First-principles data

monoclinic InB₁₅As₈P₈(111) in #5 / r²SCAN (remark: may be polar) / γ_surf: 1.60 J/m^2